Simulation summary

Compound; Space group; Case; Method; Remark; Result
monoclinic Hf₆VC₇; C2/m, #12; Vac_C⁰ (site 2 of 4), 42-atom simulation cell; r²SCAN; -; density of states within about 0.4 eV of the Fermi energy 0.209 states/eV per atom
monoclinic SnVPtS₆; Cm, #8; -; rev-vdW-DF2; doubtful: the cell and its end members may not have kept one structure; alloy formation enthalpy from the C2/m parent compounds SnPt₂S₆ and SnV₂S₆ 44.38 meV atom⁻¹
cubic MgHfRhGa; F-43m, #216; Hᵢ⁰, relative to the pure elements, supercell of 32 atoms; PBEsol; -; ΔE_f -0.16 eV
MgCu2SiSe4; Pmn21; C substituting for Si, 1 in 4; RS-DDH+SOC; -; "calculated largest energy gap near the Fermi level 1.897 eV; calculated highest occupied to lowest unoccupied eigenvalue gap 1.897 eV"
normal spinel nickel aluminum oxide; -; Mg_Al, 1-in-8 replacement; HSE06; -; "total spin moment m_s of the cell 9 μB; highest spin moment of any atom 1.864 μB"
CuH3NCl; I213; Br substituting for Cl, 1 in 8; r²SCAN; -; "a-axis lattice constant 8.405 Å; mean nearest-neighbor distance d_NN of the dopant site 2.229 Å; per-atom volume change ΔV/V_0 1.563 %"
NiAs-type AlAs; P63/mmc; -; LAK; -; density of states within about 0.4 eV of the Fermi energy 0.173 states/eV per atom
CaPd4Ge2; P42/mnm; Ag substituting for Pd, 1 in 16; PBEsol; -; substitutional energy 0.88 eV